Simulation summary

## Co3Ru [I4/mmm]
r2SCAN results
small-sphere absorption in water over the 400–700 nm range: 11 μm²/μm³
small-sphere absorption in water over the 700–1350 nm range: 3.9 μm²/μm³

## La<sub>2</sub>NiRh [P2<sub>1</sub>/m]
r2SCAN results
mean interband ε″ (800–2500 nm): 26